## Hf3InB4Bi (P3m1)
r2SCAN results
density: 11.08 g/cm³
energy above competing phases: 70 meV/atom
cohesive energy: 6.11 eV/atom
states at Fermi level: 0.16 per eV per atom